DFT results

r²SCAN+D4 run on CdHgZn₂Te₃Se (Cm) (remark: doubtful: it includes the strain energy of another functional's geometry) finished: energy of mixing from CdHgZn2Te4 and CdHgZn2Se4 in the Cm structure = 9.213 meV/atom